Calculated properties

According to r²SCAN+rVV10, wurtzite-type ZnS with calcium substituted on 8.33% of the cation sites (stress-free, one quasi-random Zn44Ca4S48 cell) has a density of 3.935 g/cc, an effective polar phonon frequency perpendicular to the c axis of 274 cm-1 and an ω_eff,∥ of the polar phonons (∥ c) of 256 cm-1.

According to r²SCAN+rVV10, monoclinic (P21/c) HfO2 with Y on 6.25% of the cation sites and H on 3.12% of the anion sites (stress-free, one quasi-random Hf30Y2O62H2 cell) has a density of 9.792 g/cc and an effective polar vibrational mode frequency of 353 cm-1.

At the rev-vdW-DF2 level, solid LiMg(hmds)3 (molecular crystal, space group P-1, 2 formula units per primitive cell) shows a density of 1.089 g/cc.

According to PBEsol, random vacancies on the Al sublattice of YAl in Cmcm, no. 63 (6.2 per 100 lattice sites, or 12% of the Al sites) (remark: even the perfect host changes shape in PBEsol, so it may not keep this structure; many defects may have changed form on relaxing; a cell changed shape, which a film might not allow; not fully relaxed) has a density of 3.93 g/cc and a (V − V_perfect)/V_perfect at equal number of lattice sites (uncertainty ≥ 0.5 pp) of -3.7 %.

According to PBEsol, disorder due to antisite defects in Ni2Al3 in P-3m1, no. 164 (long-range order parameter 0.50, where 1 is ordered and 0 random) (remark: the lattice partly rebuilt itself on relaxing; not fully relaxed) has a density of 4.82 g/cc and a (V − V_perfect)/V_perfect at equal number of lattice sites (uncertainty ≥ 0.5 pp) of 1.5 %.